Simulation summary

With DFT (PBEsol), we obtain for K2PdO2 (Immm) (remark: without LO-TO splitting) a top zone-centre optical mode of 516 cm⁻¹.
Calculations on BaB2ZrS3O3 (P1) with DFT (r2SCAN) (remark: without LO-TO splitting) yield a top zone-centre optical mode of 1243 cm⁻¹.
Calculations on monoclinic Al1 In2 Sb3 (Cm, monoclinic) with DFT (PBEsol) (remark: without LO-TO splitting) yield a top zone-centre optical mode of 224 cm⁻¹.
With EAM (force field), we obtain for Co2PtNi (I4/mmm) (remark: without LO-TO splitting) a top zone-centre optical mode of 280 cm⁻¹.